compound, case, functional, remark, polar displacement of the metals along the armchair axis at s = 0.05 Å [Å], polar displacement of the metals along the armchair axis at s = 0.1 Å [Å], polar displacement of the metals along the armchair axis at s = 0.16 Å [Å], polar displacement of the metals along the armchair axis at s = 0.23 Å [Å], polar displacement of the metals along the armchair axis at s = 0.27 Å [Å], polar displacement of the metals along the armchair axis at s = 0.31 Å [Å]
"SnS-type PbSnTe2 monolayer, SnTe side up and PbTe side down", "single-domain polarization reversal in a frozen cell, reaction coordinate s = path length in all-atom coordinates", r2SCAN+rVV10, not checked against measurements, 0.13, 0.09, 0.06, 0.00, -0.04, -0.07